DFT results

| crystal | system | functional | remark | result |
|---|---|---|---|---|
| wurtzite-structure AlN with 33.3% of its cation sites occupied by Gd | stress-free, one quasi-random Al32Gd16N48 cell, single domain | PBEsol | not checked against measurements | piezoelectric constant e33 1.93 C/m²; piezoelectric constant e31 -0.77 C/m²; piezoelectric constant e15 -0.45 C/m²; piezoelectric constant e31,f of a clamped film -1.80 C/m² |
| polar orthorhombic (Pca21) ZrO2 with N on 3.12% of the anion sites and F on 3.12% of the anion sites | stress-free, Zr32O60N2F2 cell, single domain, axis 1 the long one and 3 along the polarization as counted from fluorite | LDA | not checked against measurements | piezoelectric constant e33 -1.45 C/m²; piezoelectric constant e31 -1.09 C/m²; piezoelectric constant e32 -1.55 C/m²; piezoelectric constant e15 -0.18 C/m²; piezoelectric constant e24 0.70 C/m² |
| (Zn, Ge)-codoped w-AlN with Zn on 8.33% and Ge on 8.33% of cation sites | stress-free, one quasi-random Al40Zn4Ge4N48 cell, single domain | r2SCAN+rVV10 | not checked against measurements | piezoelectric constant e33 1.37 C/m²; piezoelectric constant e31 -0.56 C/m²; piezoelectric constant e15 -0.32 C/m²; piezoelectric constant e31,f of a clamped film -0.94 C/m² |
| wurtzite-structure GaN with 16.7% of its cation sites occupied by La | (0001) film at +2% biaxial strain, one quasi-random Ga40La8N48 cell, single domain | r2SCAN+rVV10 | not checked against measurements | piezoelectric constant e33 1.16 C/m²; piezoelectric constant e31 -0.36 C/m²; piezoelectric constant e15 -0.34 C/m²; piezoelectric constant e31,f of a clamped film -0.77 C/m² |
| polar orthorhombic (Pca21) HfO2 with Ce on 6.25% of the cation sites | (111) film at +1% biaxial strain, one quasi-random Hf30Ce2O64 cell, single domain, axis 1 the long one and 3 along the polarization as counted from fluorite | r²SCAN | not checked against measurements | piezoelectric constant e33 -1.31 C/m²; piezoelectric constant e31 -2.24 C/m²; piezoelectric constant e32 -1.54 C/m²; piezoelectric constant e15 -0.36 C/m²; piezoelectric constant e24 0.61 C/m² |
| Hf0.5Zr0.5O2, polar orthorhombic Pca21 structure, O sublattice 1.56% vacant with no charge compensation | (001) film at 0% biaxial strain, one quasi-random Hf16Zr16O63 cell, single domain, axis 1 the long one and 3 along the polarization as counted from fluorite | r²SCAN | not checked against measurements | piezoelectric constant e33 -1.52 C/m²; piezoelectric constant e31 -1.75 C/m²; piezoelectric constant e32 -1.62 C/m²; piezoelectric constant e15 -0.27 C/m²; piezoelectric constant e24 0.68 C/m² |
| polar orthorhombic (space group No. 29) Hf0.5Zr0.5O2 co-substituted with La (6.25% of cation sites) and Sc (6.25% of cation sites) plus compensating O-site vacancies (3.12% of O sites) | stress-free, one quasi-random Hf14Zr14La2Sc2O62 cell, single domain, axis 1 the long one and 3 along the polarization as counted from fluorite | r²SCAN | not checked against measurements; the polar phase is strongly distorted | piezoelectric constant e33 -0.56 C/m²; piezoelectric constant e31 -0.08 C/m²; piezoelectric constant e32 -0.95 C/m²; piezoelectric constant e15 0.16 C/m²; piezoelectric constant e24 0.78 C/m² |
| wurtzite GaN with Gd on 33.3% of the cation sites | stress-free, one quasi-random Ga32Gd16N48 cell, single domain | r2SCAN+rVV10 | not checked against measurements | piezoelectric constant e33 1.59 C/m²; piezoelectric constant e31 -0.68 C/m²; piezoelectric constant e15 -0.39 C/m²; piezoelectric constant e31,f of a clamped film -1.51 C/m² |